First-principles data

Calculations on Hg on Mg's site in MgO (Fm-3m) (charge -1, spin 1/2, about Oh symmetry, nucleus: Mg with 6 O at 2.10 to 2.11 Å, 5.15 Å from the atom with the most spin, mean of 24 alike) with HSE06 yield a quadrupole coupling eQVzz/h of ²⁵Mg of 0.46 MHz and a net spin on the atom (in its Voronoi cell) of 0.001 electrons.

Calculations on the Mg-B pair (Mg_Si–B_Si) in 4H-SiC (4H polytype, charge 0, spin 3/2, on the quasi-cubic site of Si and the quasi-cubic site of Si, about C1 symmetry, nucleus: Mg with 4 C at 2.12 to 2.16 Å, part of the defect, 2.12 Å from the atom with the most spin) with PBEsol on HSE06 geometries (remark: the ground state is unsure; the sign means little, as η is near 1) yield a quadrupole coupling eQVzz/h of ²⁵Mg of 2.77 MHz.